First-principles data

* H interstitial in amorphous InGaZnO4, average over samples: DD-PBE0 (remark: a learned potential made the glass; not checked against measurements; some of its traps are shallow in r2SCAN, and may ionise in a larger cell) depth of the thermodynamic transition level ε(+1/-1) below the CBM, using the most stable site for each charge -0.17 eV